Calculated properties

r²SCAN+U run on Cu2NiTaO6 (P1) finished: electrons per atom (filled shells, O 2p) = 5.0, band centre from the valence band top (filled shells, O 2p) = -3.15 eV
r²SCAN+rVV10 run on Na3Y2USe6 (C2/m) finished: electrons per atom (filled shells, Y 4d) = 1.8, electrons per atom (filled shells, U 6d) = 2.0, electrons per atom (filled shells, U 5f) = 3.2, band centre from the valence band top (filled shells, U 5f) = -0.20 eV, electrons per atom (filled shells, Se 4p) = 4.8, band centre from the valence band top (filled shells, Se 4p) = -3.54 eV
DFT-r2SCAN run on KEuPd4 (F-43m) finished: electrons per atom (filled shells, Pd 4d) = 9.4, band centre from the Fermi level (filled shells, Pd 4d) = -2.38 eV
r²SCAN+rVV10 run on YbSbI6 (C2) finished: electrons per atom (filled shells, I 5p) = 5.2, band centre from the Fermi level (filled shells, I 5p) = -1.69 eV
DFT-r2SCAN run on YMn2Ga2C (P4/mmm) finished: electrons per atom (filled shells, Y 4d) = 2.1, band centre from the Fermi level (filled shells, Y 4d) = -2.74 eV, electrons per atom (filled shells, Mn 3d) = 5.6, band centre from the Fermi level (filled shells, Mn 3d) = -2.90 eV, electrons per atom (filled shells, Ga 4s) = 1.1, band centre from the Fermi level (filled shells, Ga 4s) = -7.28 eV
DFT-r2SCAN run on Sr2CuGa3Sn4 (P-4m2) finished: electrons per atom (filled shells, Sn 5s) = 1.4, band centre from the Fermi level (filled shells, Sn 5s) = -7.49 eV, electrons per atom (filled shells, Sn 5p) = 2.9, band centre from the Fermi level (filled shells, Sn 5p) = -3.12 eV
DFT-r2SCAN run on Ti3PdAl2C (Fd-3m) finished: electrons per atom (filled shells, C 2p) = 3.4, band centre from the Fermi level (filled shells, C 2p) = -3.24 eV
DFT-r2SCAN run on G-phase Mg6Ni16Si7 finished: electrons per atom (filled shells, Ni 3d) = 9.0, band centre from the Fermi level (filled shells, Ni 3d) = -2.19 eV, electrons per atom (filled shells, Si 3p) = 3.4, band centre from the Fermi level (filled shells, Si 3p) = -4.50 eV
DFT-r2SCAN run on Y2ZnGe3 (Pnma) finished: electrons per atom (filled shells, Ge 4p) = 3.1, band centre from the Fermi level (filled shells, Ge 4p) = -3.04 eV
DFT-r2SCAN run on V2W2Mo5 (P-1) finished: electrons per atom (filled shells, V 3d) = 3.9, band centre from the Fermi level (filled shells, V 3d) = -1.65 eV, electrons per atom (filled shells, W 5d) = 4.9, band centre from the Fermi level (filled shells, W 5d) = -2.90 eV, electrons per atom (filled shells, Mo 4d) = 5.2, band centre from the Fermi level (filled shells, Mo 4d) = -2.73 eV
r²SCAN+rVV10 run on RbK2AlP2 (Ibam) finished: electrons per atom (filled shells, Rb 4p) = 6.0, band centre from the valence band top (filled shells, Rb 4p) = -12.40 eV, electrons per atom (filled shells, K 3p) = 6.0, band centre from the valence band top (filled shells, K 3p) = -14.77 eV, electrons per atom (filled shells, Al 3p) = 1.9, electrons per atom (filled shells, P 3p) = 4.5
DFT-r2SCAN run on AgAu3Al (P2_1/c) finished: electrons per atom (filled shells, Ag 4d) = 9.8, band centre from the Fermi level (filled shells, Ag 4d) = -4.77 eV, electrons per atom (filled shells, Au 5d) = 9.7, band centre from the Fermi level (filled shells, Au 5d) = -4.85 eV, electrons per atom (filled shells, Al 3p) = 2.4, band centre from the Fermi level (filled shells, Al 3p) = -4.29 eV
DFT-r2SCAN run on BaRu2Ga3 (Cmcm) finished: electrons per atom (filled shells, Ga 4p) = 2.2, band centre from the Fermi level (filled shells, Ga 4p) = -2.99 eV
r²SCAN+U run on CrTiMoO6 (P4_2nm) finished: electrons per atom (filled shells, Cr 3d) = 4.0, band centre from the valence band top (filled shells, Cr 3d) = -2.40 eV, electrons per atom (filled shells, Ti 3d) = 1.8, band centre from the valence band top (filled shells, Ti 3d) = -4.31 eV, electrons per atom (filled shells, Mo 4d) = 3.5, band centre from the valence band top (filled shells, Mo 4d) = -4.41 eV
r²SCAN+rVV10 run on (C4H4N2)(C2I2F4) (P-1) finished: electrons per atom (filled shells, C 2p) = 2.4, band centre from the valence band top (filled shells, C 2p) = -5.68 eV, electrons per atom (filled shells, H 1s) = 0.7, band centre from the valence band top (filled shells, H 1s) = -5.95 eV, electrons per atom (filled shells, N 2p) = 3.6, band centre from the valence band top (filled shells, N 2p) = -3.91 eV
DFT-r2SCAN run on RhIrPd2 (R3m) finished: electrons per atom (filled shells, Rh 4d) = 8.1, band centre from the Fermi level (filled shells, Rh 4d) = -3.09 eV, electrons per atom (filled shells, Ir 5d) = 7.8, band centre from the Fermi level (filled shells, Ir 5d) = -3.74 eV, electrons per atom (filled shells, Pd 4d) = 9.2, band centre from the Fermi level (filled shells, Pd 4d) = -2.81 eV
r²SCAN+rVV10 run on RaAl2S4 (Cccm) finished: electrons per atom (filled shells, Al 3p) = 1.6, electrons per atom (filled shells, S 3p) = 4.9, band centre from the valence band top (filled shells, S 3p) = -1.52 eV
r²SCAN+rVV10 run on C15H14O5S (P-1) finished: electrons per atom (filled shells, S 3p) = 1.4, band centre from the valence band top (filled shells, S 3p) = -7.50 eV
DFT-r2SCAN run on Ta4Cr2Al3C3 (C2/c) finished: electrons per atom (filled shells, Ta 5d) = 3.9, band centre from the Fermi level (filled shells, Ta 5d) = -3.53 eV, electrons per atom (filled shells, Cr 3d) = 5.0, band centre from the Fermi level (filled shells, Cr 3d) = -2.39 eV, electrons per atom (filled shells, Al 3p) = 2.2, band centre from the Fermi level (filled shells, Al 3p) = -3.49 eV
DFT-r2SCAN run on Y2Mo4Ga3C3 (C2/c) finished: electrons per atom (filled shells, Y 4d) = 2.1, band centre from the Fermi level (filled shells, Y 4d) = -2.92 eV, electrons per atom (filled shells, Mo 4d) = 5.1, band centre from the Fermi level (filled shells, Mo 4d) = -3.21 eV, electrons per atom (filled shells, Ga 4s) = 1.0, band centre from the Fermi level (filled shells, Ga 4s) = -6.95 eV
r²SCAN+rVV10 run on C8H18N8O4S2 (P2_1/c) finished: electrons per atom (filled shells, C 2p) = 2.1, band centre from the valence band top (filled shells, C 2p) = -5.72 eV, electrons per atom (filled shells, H 1s) = 0.5, band centre from the valence band top (filled shells, H 1s) = -7.17 eV, electrons per atom (filled shells, O 2p) = 4.7, band centre from the valence band top (filled shells, O 2p) = -3.07 eV
DFT-r2SCAN run on RbNaPtP2 (Cmcm) finished: electrons per atom (filled shells, Rb 4p) = 6.0, band centre from the valence band top (filled shells, Rb 4p) = -12.21 eV, electrons per atom (filled shells, Pt 5d) = 9.0, band centre from the valence band top (filled shells, Pt 5d) = -3.23 eV, electrons per atom (filled shells, P 3p) = 3.9, band centre from the valence band top (filled shells, P 3p) = -3.42 eV
DFT-r2SCAN run on ZrRhPdZn (I-4m2) finished: electrons per atom (filled shells, Zr 4d) = 3.1, band centre from the Fermi level (filled shells, Zr 4d) = -2.91 eV, electrons per atom (filled shells, Rh 4d) = 8.5, band centre from the Fermi level (filled shells, Rh 4d) = -2.67 eV, electrons per atom (filled shells, Pd 4d) = 9.2, band centre from the Fermi level (filled shells, Pd 4d) = -3.86 eV
DFT-r2SCAN run on La2Ag3In4Ga (P-4m2) finished: electrons per atom (filled shells, La 5d) = 2.1, band centre from the Fermi level (filled shells, La 5d) = -1.84 eV, electrons per atom (filled shells, La 4f) = 0.1, band centre from the Fermi level (filled shells, La 4f) = -1.29 eV, electrons per atom (filled shells, Ag 4d) = 9.7, band centre from the Fermi level (filled shells, Ag 4d) = -5.19 eV